At the SCAN+rVV10 level, a thin (010)-oriented layer of BaSi₂ (roughly 8 Å in thickness, outermost Ba sites occupied by La) shows a workfunction of 4.00 eV.

According to GGA-PBEsol, a (001)-oriented tetragonal Sc₅Bi₄Se surface (space group I4/mmm) (film thickness 14.6 Å) has a workfunction of 3.98 eV.